Crystal	System	Functional	Remark	Electron affinity measured from the bulk E_C to the mean of the two surface vacuum levels [eV]
freestanding (011)-oriented monoclinic HfO2 (P21/c) thin film with a thickness of 8 cation layers	with 2 × (O replaced by 2 F) on each face per 37 Å² cell	one-shot HSE06 on r²SCAN+rVV10 orbitals and geometries	not checked against measurements; the k-mesh can miss a band edge	4.74
substrate-free Hf0.5Zr0.5O2 film 3 cation layers thick, cut parallel to the (210) plane of the antipolar Pbca crystal	indexed on a 10.0 × 5.2 × 5.1 Å cell, Hf and Zr in alternate planes, bare	one-shot HSE06 on r²SCAN+rVV10 orbitals and geometries	not checked against measurements; it may have no barrier to the lower form; only metastable; the k-mesh can miss a band edge	1.12
freestanding (111)-oriented monoclinic ZrO2 (P21/c) thin film with a thickness of 5 cation layers	at +1.5% biaxial strain, bare	one-shot HSE06 on r²SCAN+rVV10 orbitals and geometries	not checked against measurements; the k-mesh can miss a band edge	2.57